| formula | symmetry | case | theory | result |
|---|---|---|---|---|
| ZrI2 | P63/mmc | carriers: holes | PBEsol, with HSE06's band energies | μh (best axis, full matrix elements) 3800 cm² V⁻¹ s⁻¹; μh (basal plane) 3800 cm² V⁻¹ s⁻¹; c-axis hole mobility (tetragonal, trigonal or hexagonal crystal) 1900 cm² V⁻¹ s⁻¹; hole mobility weighted by the density-of-states effective mass to the power 3/2 2000 cm² V⁻¹ s⁻¹; momentum scattering time of holes 850 fs; magnitude of the Seebeck coefficient at a hole concentration of 10¹⁸ cm⁻³ in that model 370 uV/K |
| Bi₂OS₂ | P4/nmm | carriers: holes | PBEsol, with HSE06's band energies | μh (best axis, full matrix elements) 220 cm² V⁻¹ s⁻¹; basal-plane hole mobility (tetragonal, trigonal or hexagonal crystal) 220 cm² V⁻¹ s⁻¹; c-axis hole mobility (tetragonal, trigonal or hexagonal crystal) 5 cm² V⁻¹ s⁻¹; hole weighted mobility μw 260 cm² V⁻¹ s⁻¹; momentum scattering time of holes 22 fs; magnitude of the Seebeck coefficient at a hole concentration of 10¹⁸ cm⁻³ in that model 470 uV/K |